cerium carbodiimide (C2/m); r²SCAN; magnetic moment 0.18 μB per atom
YHf2Zn9 (R-3m); r²SCAN; magnetic moment 0.15 μB per atom
Eu4AmO(BO3)3 (Cm); r²SCAN; magnetic moment 1.89 μB per atom
Li2Ca3NpO6 (C2/m); r²SCAN; magnetic moment 0.00 μB per atom
C24H24CoN6O4 (P-1); r²SCAN+rVV10; magnetic moment 0.05 μB per atom
Zr2VMnGe2 (P-4m2); r²SCAN; magnetic moment 0.00 μB per atom
V2Co2Ir (P4/mbm); r²SCAN; magnetic moment 0.00 μB per atom
Na3Sr2OsO6 (C2/m); r²SCAN; magnetic moment 0.00 μB per atom
KTlNbCl6 (P-31c); r²SCAN+rVV10; magnetic moment 0.11 μB per atom
AgPb3Br6Cl2 (C2/m); r²SCAN+rVV10; magnetic moment 0.08 μB per atom
KEu2I5 (P2_1/c); r²SCAN+rVV10; magnetic moment 1.75 μB per atom
Mg3VIr4 (P4/mmm); r²SCAN; magnetic moment 0.00 μB per atom